Simulation summary

According to r2SCAN+rVV10, C1 Ca2 N3 Ni1 (P4/mbm) has a net magnetic moment μ of 0.00 μB/atom. According to DFT (r2SCAN), Ba1 P2 Tc2 (I4/mmm) has a density of 6.43 g/cc, an energy above the convex hull of competing phases of 53 meV per atom, an E_coh of 5.15 eV/atom and a Fermi-level density of states of 0.64 per eV per atom. At the a learned potential, quasi-harmonic to first order, on a structure that the potential relaxed and DFT didn't level, Al1 Cs2 F6 Rb1 (Fm-3m) shows a direction-averaged linear CTE at room temperature (MLIP) of 25.4 ppm/K, a Grüneisen parameter γ at room temperature (MLIP) of 1.60, a MLIP-predicted isochoric thermal pressure coefficient at room temperature of 3.18 MPa/K, a MLIP-predicted coefficient of thermal expansion αa at room temperature of 25.4 ppm/K, a b-axis CTE at room temperature (ML potential) of 25.4 ppm/K and an αc (300 K, MLIP) of 25.4 ppm/K. At the hybrid DFT (HSE06) level, Ag2 Ir1 Nb1 S4 (R3m) shows a calculated minimum vertical gap between the valence and conduction bands of 1.50 eV. At the DFT (r2SCAN) level, Ba2 C5 Ca2 Ni3 (C2/m) shows a net magnetic moment μ of 0.00 μB/atom. At the DFT (r2SCAN) level, Cu1 Li5 Si2 (P-4m2) shows a net magnetic moment μ of 0.00 μB/atom. According to DFT (r2SCAN), Al3 Mg1 Rh4 (Im-3m) has a net magnetic moment μ of 0.00 μB/atom. At the r2SCAN+rVV10 level, PdOsAs2Se2 (P21) shows a formation energy per atom of -0.38 eV/atom. At the r2SCAN+rVV10 level, As2 O3 (Pc) shows a density of 4.08 g/cc, an energy above the convex hull of competing phases of 13 meV per atom and an E_coh of 4.22 eV/atom. When As2 O3 (amorphous) is measured, the density is 3738 kg/m³ (298 K). When As2 O3 (phase not stated) is measured, the cohesive energy is 4.16 eV per atom (heats of formation). According to vdW-DF3-opt2, Ca1 Cl1 F3 Pb1 (P4/nmm) has a density of 5.59 g/cc and an energy above the convex hull of competing phases of 11 meV per atom. At the DFT (r2SCAN) level, Ti2PbC (P63/mmc) shows a r2SCAN square-wire resistivity ρ (w = 8 nm, T = 300 K) of 23.3 μΩ·cm. At the DFT (r2SCAN) level, Ba1 F5 Sb1 (Pbcm) shows a net magnetic moment μ of 0.00 μB/atom. At the r2SCAN+rVV10 level, Ac1 Bi1 Ge1 (Cmcm) shows a density of 9.18 g/cc, an energy above the convex hull of competing phases of 48 meV per atom, an E_coh of 4.29 eV/atom and a Fermi-level density of states of 0.25 per eV per atom. According to DFT (r2SCAN), As2 Mg2 Sr1 (P-3m1) has a net magnetic moment μ of 0.00 μB/atom. At the DFT (r2SCAN) level, As1 Cu1 Na2 (Cmcm) (remark: without LO-TO splitting) shows a maximum zone-center phonon frequency (no LO-TO splitting) of 296 1/cm. According to HSE06+D3, Ge2 I2 Te1 (R-3m) has a volume of 30.4 Å^3/atom.